Crystal, Space group, Theory, Elastic constant C13 [GPa], Elastic constant C33 [GPa], Elastic constant C44 [GPa], Poisson's ratio (Hill average), Longitudinal speed of sound in a polycrystal [km/s], Transverse speed of sound in a polycrystal [km/s]
WRh2, I4/mmm, DFT-PBEsol, 201.3, 474.3, 174.3, 0.286, 5.668, 3.103
NaTl2TaSe4, I-42m, GAM, 9.44, 30.21, 3.04, 0.360, 2.042, 0.953